formula  space group  system  theory  remark  result
rutile GeO<sub>2</sub>  -  osmium at the germanium position (Os<sub>Ge</sub>), charge +1, spin 3/2, about D2h symmetry, nucleus: O with 2 Ge at 1.89 Å and 1 Os at 1.94 Å, 1.94 Å from the atom with the most spin, mean of 2 alike  PBEsol on HSE06 geometries  the ground state is unsure; not a gapped ground state in this method  ¹⁷O A<sub>iso</sub> 0.34 MHz; axial component of the ¹⁷O hyperfine tensor, (A∥ − A<sub>iso</sub>)/2 -4.18 MHz; eQV_zz/h at the ¹⁷O nucleus 6.80 MHz; atomic spin population (Voronoi partitioning) 0.117 electrons
rutile TiO<sub>2</sub>  P4<sub>2</sub>/mnm, no. 136  nickel at the titanium position (Ni<sub>Ti</sub>), charge +2, spin 1, about Cs symmetry, nucleus: O with 1 Ni at 1.85 Å and 2 Ti at 1.95 to 1.98 Å, 2.79 Å from the atom with the most spin, mean of 2 alike  hybrid DFT (HSE06)  a lower, rearranged state exists; the ground state is unsure  ¹⁷O A<sub>iso</sub> 2.67 MHz; axial component of the ¹⁷O hyperfine tensor, (A∥ − A<sub>iso</sub>)/2 1.56 MHz; eQV_zz/h at the ¹⁷O nucleus -8.05 MHz; electric field gradient asymmetry parameter 0.46; atomic spin population (Voronoi partitioning) -0.016 electrons; integrated s spin density inside the atomic PAW sphere -0.001 electrons
ordered Hf<sub>0.5</sub>Zr<sub>0.5</sub>O<sub>2</sub>  Pc, no. 7  vacancy on the oxygen sublattice complexed with tungsten at the hafnium position (V<sub>O</sub>–W<sub>Hf</sub>), polar orthorhombic phase, Hf and Zr in alternate (001) planes, charge +3, spin 1/2, on the O site with 2 Hf and 2 Zr at a mean 2.19 Å, about C1 symmetry, nucleus: O with 1 W at 1.81 Å, 1 Hf at 2.38 Å and 1 Zr at 2.40 Å, 1.81 Å from the atom with the most spin  DD-PBE0 on HSE06 geometries  -  ¹⁷O A<sub>iso</sub> 3.47 MHz; axial component of the ¹⁷O hyperfine tensor, (A∥ − A<sub>iso</sub>)/2 -2.14 MHz; atomic spin population (Voronoi partitioning) -0.008 electrons
monoclinic HfO2  P21/c  C on O's site next to interstitial Cu, charge 0, spin 1/2, on the O site with 4 Hf at a mean 2.20 Å, about C1 symmetry, nucleus: O with 4 Hf at 2.11 to 2.27 Å, 2.73 Å from the atom with the most spin  hybrid DFT (HSE06)  -  ¹⁷O A<sub>iso</sub> -8.16 MHz; axial component of the ¹⁷O hyperfine tensor, (A∥ − A<sub>iso</sub>)/2 -2.74 MHz; eQV_zz/h at the ¹⁷O nucleus 0.73 MHz; electric field gradient asymmetry parameter 0.68; atomic spin population (Voronoi partitioning) 0.017 electrons; integrated s spin density inside the atomic PAW sphere 0.001 electrons
beta-Ga<sub>2</sub>O<sub>3</sub>  C2/m, no. 12  platinum at the gallium position (Pt<sub>Ga</sub>), charge 0, spin 1/2, on the Ga site with 6 O at a mean 2.00 Å, about C1 symmetry, nucleus: O with 3 Ga at 1.89 to 2.11 Å and 1 Pt at 2.06 Å, 2.06 Å from the atom with the most spin  r²SCAN on HSE06 geometries  in a test radical the isotropic part was over 25% off the all-electron value  ¹⁷O A<sub>iso</sub> -12.8 MHz; axial component of the ¹⁷O hyperfine tensor, (A∥ − A<sub>iso</sub>)/2 -2.80 MHz
alpha-Al<sub>2</sub>O<sub>3</sub>  -  yttrium at the aluminum position complexed with hafnium at the aluminum position (Y<sub>Al</sub>–Hf<sub>Al</sub>), charge 0, spin 1/2, about C3 symmetry, nucleus: O with 4 Al at 1.86 to 1.99 Å, 3.42 Å from the atom with the most spin, mean of 3 alike  DD-PBE0 on HSE06 geometries  -  ¹⁷O A<sub>iso</sub> -2.37 MHz; axial component of the ¹⁷O hyperfine tensor, (A∥ − A<sub>iso</sub>)/2 -0.47 MHz; eQV_zz/h at the ¹⁷O nucleus 2.24 MHz; atomic spin population (Voronoi partitioning) 0.007 electrons
low quartz (SiO<sub>2</sub>)  -  interstitial copper complexed with sulfur at the oxygen position (Cu<sub>i</sub>–S<sub>O</sub>), charge 0, spin 1/2, about C1 symmetry, nucleus: O with 2 Si at 1.62 to 1.63 Å, 4.48 Å from the atom with the most spin  r²SCAN on HSE06 geometries  this charge is never the stable one; in a test radical the isotropic part was over 25% off the all-electron value  ¹⁷O A<sub>iso</sub> -6.69 MHz; axial component of the ¹⁷O hyperfine tensor, (A∥ − A<sub>iso</sub>)/2 -2.45 MHz
MgO  Fm-3m  Sc on Mg's site next to interstitial H, charge +1, spin 1/2, about C3v symmetry, nucleus: O with 1 H at 1.74 Å and 6 Mg at 2.09 to 2.19 Å, 1.74 Å from the atom with the most spin  DD-PBE0 on HSE06 geometries  this charge is never the stable one  ¹⁷O A<sub>iso</sub> -114 MHz; axial component of the ¹⁷O hyperfine tensor, (A∥ − A<sub>iso</sub>)/2 -28.0 MHz; eQV_zz/h at the ¹⁷O nucleus -1.71 MHz; atomic spin population (Voronoi partitioning) 0.168 electrons
cubic Y2O3  Ia-3  Si on Y's site, charge +2, spin 1/2, on the Y site with 6 O at a mean 2.28 Å, about C1 symmetry, nucleus: O with 1 Si at 1.68 Å and 3 Y at 2.53 to 2.79 Å, 2.92 Å from the atom with the most spin  r²SCAN on HSE06 geometries  in a test radical the isotropic part was over 25% off the all-electron value  ¹⁷O A<sub>iso</sub> -4.28 MHz; axial component of the ¹⁷O hyperfine tensor, (A∥ − A<sub>iso</sub>)/2 -6.35 MHz
monoclinic ZrO<sub>2</sub>  -  chromium at the zirconium position (Cr<sub>Zr</sub>), charge -1, spin 3/2, about C1 symmetry, nucleus: O with 1 Cr at 2.09 Å and 3 Zr at 2.15 to 2.26 Å, 2.09 Å from the atom with the most spin  PBEsol on HSE06 geometries  -  ¹⁷O A<sub>iso</sub> 2.19 MHz; axial component of the ¹⁷O hyperfine tensor, (A∥ − A<sub>iso</sub>)/2 0.94 MHz; eQV_zz/h at the ¹⁷O nucleus -1.99 MHz; atomic spin population (Voronoi partitioning) 0.011 electrons
wurtzite ZnO  P6<sub>3</sub>mc, no. 186  rhenium at the zinc position (Re<sub>Zn</sub>), charge +2, spin 3/2, about Cs symmetry, nucleus: O with 1 Re at 1.92 Å and 3 Zn at 2.03 to 2.15 Å, 1.92 Å from the atom with the most spin  r²SCAN on HSE06 geometries  in a test radical the isotropic part was over 25% off the all-electron value  ¹⁷O A<sub>iso</sub> -6.30 MHz; axial component of the ¹⁷O hyperfine tensor, (A∥ − A<sub>iso</sub>)/2 -3.81 MHz